First-principles data

collision-limit rate theory on ωB97M-V//ωB97X-D3(BJ) predicts that the gas-phase ligand exchange In(CH3)3 + Al(N(CH3)2)3 → In(N(CH3)2)(CH3)2 + Al(N(CH3)2)2(CH3) (remark: not checked against measurements; no saddle was found, and the real rate may be far lower; the pair may be trapped as a complex) has a log10 of an upper bound on the reaction probability per collision (100 °C, high-pressure limit) of -4.7, a log10 of an upper bound on the reaction probability per collision (200 °C, high-pressure limit) of -3.7, a log10 of an upper bound on the reaction probability per collision (300 °C, high-pressure limit) of -2.9 and a log10 of an upper bound on the reaction probability per collision (400 °C, high-pressure limit) of -2.4.
collision-limit rate theory on ωB97M-V//ωB97X-D3(BJ) predicts that AlCl₃ + CH₃CH₂OH → Al(CH₃CH₂O)Cl₂ + HCl (gas-phase protonolysis) (remark: this method missed its lab check on rates; no saddle was found, and the real rate may be far lower; the pair may be trapped as a complex) has a log10 of an upper bound on the reaction probability per collision (100 °C, high-pressure limit) of -2.1, a log10 of an upper bound on the reaction probability per collision (200 °C, high-pressure limit) of -1.9, a log10 of an upper bound on the reaction probability per collision (300 °C, high-pressure limit) of -1.7 and a log10 of an upper bound on the reaction probability per collision (400 °C, high-pressure limit) of -1.6.
collision-limit rate theory on ωB97M-V//ωB97X-D3(BJ) predicts that Ta(NH₂)F₄ + NH₃ → Ta(NH₂)₂F₃ + HF (gas-phase protonolysis) (remark: this method missed its lab check on rates; no saddle was found, and the real rate may be far lower) has a log10 of an upper bound on the reaction probability per collision (100 °C, high-pressure limit) of -10.6, a log10 of an upper bound on the reaction probability per collision (200 °C, high-pressure limit) of -8.4, a log10 of an upper bound on the reaction probability per collision (300 °C, high-pressure limit) of -6.9 and a log10 of an upper bound on the reaction probability per collision (400 °C, high-pressure limit) of -5.9.
collision-limit rate theory on ωB97M-V//ωB97X-D3(BJ) predicts that the gas-phase oxidative addition CoCp(CO) + GeH4 → CoH(GeH3)Cp(CO) (remark: this method missed its lab check on rates; no saddle was found, and the real rate may be far lower; needs a change of spin, so may be far slower; may be far slower at low pressure) has a log10 of an upper bound on the reaction probability per collision (300 °C, singlet path, high-pressure limit) of -0.1 and a log10 of an upper bound on the reaction probability per collision (400 °C, singlet path, high-pressure limit) of -0.3.